First-principles data

calcium fluoride in Fm-3m, no. 225, point defect La(Ca), most stable geometry for each charge state
functional: r²SCAN
remark: the supercell may bias an open shell's anisotropy; not checked against measurements
minimum dE_f/dε over defect orientations for biaxial tensile strain in the (001) plane, charge state 0: -132 meV/%
biaxial strain coefficient of the defect formation energy ((001) plane, tensile positive), highest value over all orientations, charge state 0: -93 meV/%
dE_f/dε for uniaxial stress ∥ [110] (ε > 0 in tension, q = 0, min. over orientations): -35 meV/%
strain derivative of the defect formation energy for uniaxial stress along [110] (tensile strain positive), charge state 0, maximum over defect orientations: -25 meV/%

gaseous ZrH3(SH), name: trihydrido(sulfanyl)zirconium
functional: ωB97M-V//ωB97X-D3(BJ)
change in cation energy upon geometry optimization from the neutral structure (cation rearranges): -2.40 eV
ΔE_relax (anion, neutral geometry → anion geometry): -0.35 eV